crystal	symmetry	system	theory	remark	result
Y3CuZn2	P-3m1	-	HSE06 hybrid DFT	-	volume 22.6 Å3/atom
ordered Mg0.5Cd0.5S0.5Te0.5	Pmm2	-	rSCAN	-	calculated energy gap 1.49 eV
BaLaRu2Ge2	P4mm	-	DFT-LDA	doubtful: it includes the strain energy of another functional's geometry	ΔH_f -0.53 eV atom⁻¹
antifluorite magnesium silicide	-	+1% biaxial strain in the (111) plane	SevenNet-0 (machine-learned potential)	-	total energy per atom referenced to zero strain 1.090 meV atom⁻¹; average in-plane stress (σ_xx + σ_yy)/2 (tensile > 0) 0.820 GPa
CaPdGa6	P4/mmm	-	r2SCAN meta-GGA	-	calculated energy gap 0.00 eV
Ta2W3Mo4	P-3m1	-	r2SCAN meta-GGA	-	electrical resistivity at 300 K 6.7 uOhm cm
LaBiRuAlO6	R3	at 12 GPa	DFT (PBEsol)	-	magnetic moment per atom 0.10 μB per atom
Ca2AuMg	P4/mmm	on the lattice of Ca2AuAg	DFT (PBEsol)	-	density of electronic states g(E) within roughly 0.2 eV on either side of the Fermi level 0.759 states/eV per atom; average Fermi velocity 4.839 10⁵ m/s; intraband plasma frequency ω_p (isotropic average) 5.298 eV; bare in-plane plasma frequency ω_p,ab 5.292 eV; intraband plasma energy for polarisation parallel to the c axis 5.308 eV; product of resistivity and electron mean free path, averaged over directions 11.18 10⁻¹⁶ Ω m²